First-principles data

crystal & space group & system & method & remark & result \\
\hline
AlInPAs & P3m1, #156 & - & PET-OMAD-S (machine-learned potential) & - & V/N 24.1 Å³/atom \\
V$_2$TaNbO$_8$ & Pm, #6 & (001)-plane biaxial strain: +1.5%, cell clamped out of plane & MACE-MPA-0 (machine-learned potential) & - & strain energy per atom 5.783 meV per atom; average in-plane stress (tensile positive) 5.120 GPa \\
ordered Cd$_{0.75}$Zn$_{0.25}$F$_2$ & - & sheet & RPBE & doubtful & hole effective mass m$_h$* harmonically averaged over directions 6.551 m_e \\
CdZnSnO4 & Imma & +1.6% biaxial strain in the (010) plane, other dimensions held & DFT (PBEsol) & - & average in-plane stress (tensile positive) 4.367 GPa \\
SnTiZrSe$_6$ & - & sheet & hybrid DFT (HSE06) & - & computed band gap 0.97 eV \\
TaV$_2$AsS$_6$ & Cm, #8 & - & PBE+D3(BJ) & - & density 4.905 g/cc; average nearest-neighbor distance ⟨d$_{NN}$⟩ 2.266 Å; unit-cell parameter a 5.600 Å; b-axis lattice constant 9.871 Å; c lattice constant 6.962 Å; conventional unit cell angle β 104.6 deg \\
ordered Ga$_{0.5}$Al$_{0.5}$N & Cm, #8 & (010) plane strained biaxially by -2% & DFT (PBE) & - & unit-cell parameter a 11.42 Å; b-axis lattice constant 3.215 Å; c lattice constant 5.380 Å; density 4.754 g/cc; average nearest-neighbor distance ⟨d$_{NN}$⟩ 1.901 Å; shortest Ga–neighbor distance in the first coordination shell 1.942 Å \\
In$_3$NAsSb & P3m1, #156 & - & DFT (PBEsol) & - & unit-cell parameter a 4.106 Å; c lattice constant 20.86 Å; density 6.053 g/cc; average nearest-neighbor distance ⟨d$_{NN}$⟩ 2.446 Å; shortest Sb–neighbor distance in the first coordination shell 2.726 Å; maximum distance from Sb to its first-shell neighbors 2.895 Å \\